Computed values

r2SCAN+rVV10 with HSE06 band edges predicts that the cubic Fe(110)/rhombohedral InBO<sub>3</sub>(10-11) interface (remark: this method failed a lab check: a barrier's change between two metals on one substrate) has an n-type SBH of 1.17 eV and a p-type SBH of 3.59 eV. r2SCAN+rVV10 with HSE06 band edges gives the tetragonal NbP(101)/orthorhombic AgCu<sub>2</sub>PS<sub>4</sub>(110) interface (remark: this method failed a lab check: a barrier's change between two metals on one substrate) an n-type SBH of 1.81 eV and a p-type SBH of 0.69 eV. r2SCAN with hybrid band edges predicts that amorphous Al0.5Si0.5O1.07N0.46 on GaN (remark: a learned potential made the glass; this method failed a lab check: barrier for electrons) has a conduction-edge offset (barrier for electrons) of 2.838 eV. r2SCAN with HSE06 band edges gives Ru2Si on Si(110), with segregated H (remark: this method failed its lab check) an n-type SBH of 0.64 eV and a p-type SBH of 0.48 eV. r2SCAN+rVV10 with HSE06 band edges predicts that the baddeleyite-structured HfO<sub>2</sub>(−111)/Na(110) interface has an n-type SBH of 0.77 eV. r2SCAN+rVV10 with HSE06 band edges gives the cubic HfRu(110)/orthorhombic AlGaN<sub>2</sub>(100) [wurtzite (11-20)] interface (remark: this method failed a lab check: a barrier's change between two metals on one substrate) an n-type SBH of 1.87 eV and a p-type SBH of 2.52 eV. r2SCAN+rVV10 with HSE06 band edges gives the rhombohedral Y<sub>2</sub>C(0001)/cubic GeTe(111) interface (remark: this method failed a lab check: a barrier's change between two metals on one substrate) an n-type SBH of 0.25 eV and a p-type SBH of 0.04 eV. r2SCAN+rVV10 with HSE06 band edges gives the TiC(100)/1L HfSe<sub>2</sub> junction (remark: this method failed a lab check: a barrier's change between two contacts, against spectra) an n-type SBH of 0.234 eV and a p-type SBH of 0.902 eV.